Computed values

Crystal  Symmetry  Case  Theory  Remark  Result
β-Si3N4(0001) with respective NH2 and NH surface densities of 6.0 and 6.0 nm⁻²  -  reaction N-SiH2(NEt2)* + N2H4 → N-SiH2(NHNH2)* + HNEt2 (co-reactant's ligand exchange; following N-H* + SiH2(NEt2)2 → N-SiH2(NEt2)* + HNEt2; the grafted Si is bonded to one NH of the surface), computational cell spanning 1.50 nm^2  rev-vdW-DF2//r2SCAN+rVV10  r2SCAN+rVV10 missed its lab check on barriers  activation energy from the adsorbed state 1.33 eV; energy of the activated complex with the isolated reactants taken as zero 0.93 eV; Ea,rev (from adsorbed products) 1.24 eV; largest energy rise from any state to any later state along the reaction coordinate, including product desorption 1.33 eV
In2O3 in the amorphous phase  -  In atom (bonded to 6 O; 3.67 Å from the defect) at interstitial H (charge -1; as H on metal; nearest metals In at 1.7 Å, In at 2.2 Å, In at 2.6 Å, In at 2.8 Å and In at 2.9 Å)  r²SCAN  not checked against measurements; a learned potential made the glass; usually not the lowest form at this charge; without the cell's charged background, about 0.2 eV higher per unit of positive charge; with the core hole its sign may differ  In 1s binding energy shift in the initial-state approximation, relative to the In mean in the pristine film -0.71 eV; initial-state In 1s core-level binding energy shift relative to the same atom in the defect-free structure 0.00 eV
SiF2I2 on the Mo/Si-terminated (110) surface of tetragonal MoSi2  -  -  detailed balance with unit sticking on optB88-vdW//rev-vdW-DF2  the same calculation in rev-vdW-DF2 missed its lab check on binding energies  log10(k_des/s⁻¹) at 200 °C -5.7; log10(k_des/s⁻¹) at 300 °C -1.8; log10(k_des/s⁻¹) at 400 °C 1.0
tetragonal P42/nmc HfO2 with Y substituting 12.5% of the cation sites and charge-compensating vacancies on 3.12% of the O sites  -  -2% biaxial strain relative to the polar phase's (111) plane, lowest-energy orientation for this phase, one Hf28Y4O62 SQS cell  PBEsol  not checked against measurements; the tetragonal cell is distorted, and is tetragonal only on average  pseudocubic short-axis length 5.083 Å; intermediate axis length of the pseudocubic unit cell 5.093 Å; longest pseudocubic lattice parameter 5.098 Å
hydroxylated (101) face of α-cristobalite SiO2 with 4.9 OH nm⁻² present as single silanols  -  band of the Si-O stretch of OH bonded to Si (mixed with the bend of OH bonded to Si; motion of the slab's own bonds; 8 modes per cell) at the reacting site before the step O-H* + SiPh(OMe)3 → O-SiPh(OMe)2* + MeOH, slab model with a cell area of 1.6 nm²  PBEsol  not checked against measurements; rough, from few k-points  infrared band strength per cell, summed over the two in-plane axes 960 km/mol
rock-salt MgO  -  Ti_Mg–H_i, charge +1, atom: O with 1 Ti at 2.10 Å and 5 Mg at 2.13 to 2.21 Å, 2.1 Å from the defect  r²SCAN  -  O Bader charge q (ground state) -1.57 e; change in O Bader charge relative to the perfect crystal 0.10 e
amorphous In-Ga oxide (In:Ga = 1:5)  -  H atom (of a hydroxyl; nearest O at 0.997 and 1.76 Å; its O has Ga at 1.93 Å (which has 4 O), Ga at 2.03 Å (5 O), In at 2.46 Å (6 O)) at interstitial H (charge +1; as a hydroxyl; nearest metals Ga at 2.5 Å, In at 2.6 Å, Ga at 2.6 Å, Ga at 2.7 Å and In at 2.8 Å)  LAK on r2SCAN geometries  such values missed their lab check, which had only other elements; a learned potential made the glass  nuclear quadrupole coupling constant C_Q of ²H 0.198 MHz; asymmetry parameter η of the electric field gradient tensor 0.11
freestanding anatase-phase (I41/amd) TiO2 nanosheet with (110) faces and 12 cation layers  -  HF adsorbed on both faces, 1 per 25 Å² on each  r2SCAN on r2SCAN+rVV10 geometries  not checked against measurements; sensitive to the arrangement of H  absolute electrostatic potential energy difference between the vacuum regions on either side of the slab 0.01 eV
RuF5* → RuF4* + F* on Ru(0001) precovered with 13.8 Al/nm²  -  periodic surface cell of 1.02 square nanometres  RPBE//rev-vdW-DF2  an adsorbed state may be short-lived; it may split as it lands; further bonds break past the saddle  activation energy from the adsorbed reactant 0.02 eV
decomposition of SiCl4* to SiCl3* + Cl* on Co/Si-terminated CoSi(100) preloaded with 1.9 (Cp)/nm²  -  periodic surface cell of 1.56 square nanometres  harmonic transition-state theory on r2SCAN+rVV10//rev-vdW-DF2  the same calculation in rev-vdW-DF2 missed its lab check on clean surfaces' barriers; DFT didn't follow the whole path; the slab's lower magnetic state isn't used; may be too fast, as any rise to the separated fragments isn't counted  log₁₀ of the forward rate constant kf (s⁻¹) at 200 °C 8.0; log₁₀ of the forward rate constant kf (s⁻¹) at 300 °C 8.8; log₁₀ of the forward rate constant kf (s⁻¹) at 400 °C 9.4
Si–Si bond breaking in SiH3–SiH3 by the F⁻ ion in aqueous medium, a molecular cluster model of silicon  -  with 4 extra explicit water molecules and 1 M etchant, via an associative route  ωB97M-V/SMD//B3LYP-D4  this method missed its lab check; no saddle was found, so a constrained structure stands in for it  Gibbs free energy of TS2 (Si–Si bond cleavage) relative to the separated reactants at 25 °C 78.3 kJ mol⁻¹; G(TS3, Si-O forming) − G(separated reactants) at 25 °C 82.0 kJ mol⁻¹
subsurface Cl_i in Rh(110)  -  1.6 Cl/nm², most stable site at a depth of 2.15–4.3 Å  rev-vdW-DF2  metastable, as a structure with a displaced host atom lies over 1 eV lower  Cl vib. freq. (fixed host, min. of 3 modes) 374 cm-1; Cl local vibrational mode (LVM) frequency, middle of three, host frozen 409 cm-1; wavenumber ν̃ of the highest of three localised chlorine vibrations in a static lattice 416 cm-1
Ga-Zn-O in the amorphous phase (Ga:Zn at. ratio 2:1)  -  Ga atom (with a share of the trapped electrons; neighbours O at 1.90, 1.95 and 1.95 Å; nearest metal Ga at 2.50 Å; 1.09 Å from the defect) at an O vacancy with one H 3.0 Å away (charge -1; as H on metal; the missing O was bonded to 2 Ga and 2 Zn; the metals nearest to the vacant site are Ga at 1.1 Å, Ga at 1.7 Å, Zn at 2.5 Å, Ga at 3.2 Å and Zn at 3.4 Å)  HSE06 ΔSCF on r2SCAN geometries  not checked against measurements; a learned potential made the glass; metals trap two of the electrons; includes a lasting rearrangement of the glass; without the cell's charged background, about 0.2 eV higher per unit of positive charge  Ga 2p core-level binding energy shift relative to the Ga average in the defect-free film -0.39 eV
zinc-blende GaAs  F-43m, #216  N_As–v_As, charge +1, C1 symmetry, atom: the defect's N, with 4 Ga as neighbours  r²SCAN  the cell may be too small  on-site force constant along the stiffest axis (all other atoms fixed) 13.0 eV/Å²; on-site force constant along the intermediate principal axis (all other atoms fixed) 9.25 eV/Å²; lowest eigenvalue of the single-atom Hessian (all other atoms frozen) 8.10 eV/Å²
the aqueous cleavage of the Si-H bond of SiH(CH3)2-H (a cluster model of hydrogen-rich SiC or SiCO) by water  -  3 further explicit waters, in pure water, direct path with no adduct  ωB97M-V/C-PCM//B3LYP-D4  this method missed its lab check; the change with temperature is unreliable  base-10 logarithm of the per-bond Eyring rate (s⁻¹) in neat water at 80 °C -11.8; base-10 logarithm of the per-bond Eyring rate (s⁻¹) in neat water at 160 °C -8.8
m-HfO2(-111) carrying 2.3 terminal OH/nm², 2.3 bridging OH/nm² and 2.3 H2O/nm²  -  reaction O-H* + Ti(OiPr)4 → O-Ti(OiPr)3* + iPrOH (first ligand exchange), 1.31 nm² simulation cell  transition-state theory on rev-vdW-DF2//r2SCAN+rVV10  r2SCAN+rVV10 missed its lab check on barriers; a higher saddle may lie on the way  log k (base 10, s⁻¹) referenced to the adsorbed state, T = 100 °C 6.0; log k (base 10, s⁻¹) referenced to the adsorbed state, T = 200 °C 7.4; log k (base 10, s⁻¹) referenced to the adsorbed state, T = 300 °C 8.4; log k (base 10, s⁻¹) referenced to the adsorbed state, T = 400 °C 9.0